a free-standing (111) film of 5 cation layers cut from cubic (Fm-3m) HfO2, with 2 × (O replaced by 2 F) on each face per 44 Å² cell by r2SCAN+rVV10 (remark: not checked against measurements; the film left that phase as it relaxed, and what it became depends on the search) => avg. bond length (cation layer no. 1 from the surface, top/bottom avg.) 2.063 Å, avg. bond length (cation layer no. 2 from the surface, top/bottom avg.) 2.101 Å, avg. bond length (cation layer no. 3 from the surface, top/bottom avg.) 2.104 Å
freestanding (100)-oriented nonpolar Pbcn Hf$_{0.5}$Zr$_{0.5}$O$_2$ thin film with a thickness of 6 cation layers, Miller indices referred to a 4.9 × 5.7 × 5.2 Å cell, alternating Hf and Zr planes, 1 O each replaced by 2 F per surface per 30 Å² cell by r2SCAN+rVV10 (remark: not checked against measurements) => avg. bond length (cation layer no. 1 from the surface, top/bottom avg.) 2.040 Å, avg. bond length (cation layer no. 2 from the surface, top/bottom avg.) 2.089 Å, avg. bond length (cation layer no. 3 from the surface, top/bottom avg.) 2.089 Å
substrate-free (0001) slab of 6 cation planes cut from hexagonal La$_2$O$_3$ (space group P-3m1), surface cell repeated 2 by 2, nothing adsorbed, indexed using cell edges of 3.9, 3.9 and 6.1 Å by r2SCAN+rVV10 (remark: not checked against measurements) => avg. bond length (cation layer no. 1 from the surface, top/bottom avg.) 2.438 Å, avg. bond length (cation layer no. 2 from the surface, top/bottom avg.) 2.451 Å, avg. bond length (cation layer no. 3 from the surface, top/bottom avg.) 2.451 Å